According to r2SCAN, a freestanding sheet of GeSb$_{2}$Se$_{2}$Te$_{2}$ in R3m (1 layer) (remark: doubtful: it includes the strain energy of another functional's geometry) has a formation energy of -0.1 eV/atom.

At the PBE level, the TiTaSi$_{2}$(100) surface in Immm (7.1 Å film) shows a work function of 4.0 eV.

At the PET-OMAD-S (machine-learned potential) level, the TaW$_{3}$(0001) surface in R$\bar{3}$m (4.6 Å film) shows a surface energy of 3.7 J/m2.

According to HSEsol, Zn$_{2}$PBr in P2 has a calculated band gap of 1.2 eV.